DFT results

- MgZnO2 in Cm, +2.4% uniaxial strain along [010]: TPSS orientationally averaged effective hole mass (harmonic average) 1.006 m_0
- GeZrO4 in Cmmm, orthorhombic: LDA orientationally averaged effective hole mass (harmonic average) 1.659 m_0, modulus of rigidity (Hill average) 111.2 GPa, Young's modulus E in the Hill approximation 288.5 GPa, VRH Poisson's ratio 0.298, polycrystalline longitudinal sound velocity 8.203 km/s
- InGaZnO4 in R3m, rhombohedral, under uniaxial strain of +2% in the [11-20] direction: PBEsol (remark: doubtful) orientationally averaged effective hole mass (harmonic average) 1.010 m_0
- Ge4N4OS in Cm, monoclinic, under uniaxial strain of +2% in the [010] direction: PBE+D2 (remark: doubtful) orientationally averaged effective hole mass (harmonic average) 2.116 m_0
- ordered Sc0.8In0.2N in Immm, orthorhombic: LDA orientationally averaged effective hole mass (harmonic average) 0.466 m_0
- LiAgIn2Se4 in I-4: WC orientationally averaged effective hole mass (harmonic average) 0.292 m_0
- ScGa2AlO6 in R3, rhombohedral: PBEsol orientationally averaged effective hole mass (harmonic average) 2.241 m_0
- cubic perovskite BaTiO3: r²SCAN+rVV10 orientationally averaged effective hole mass (harmonic average) 1.173 m_0